DFT results

A 2D form of Bi6SeS2Te6 was studied in DFT-PBEsol, where its ionization potential equals 5.43 eV.
Pb substituting for Hg (8-fold site) in Li4MgHg2Ge (R3m) (1 in 8) was studied in DFT-PBEsol, where its density of electronic states g(E) within roughly 0.4 eV on either side of the Fermi level equals 0.230 states/eV per atom.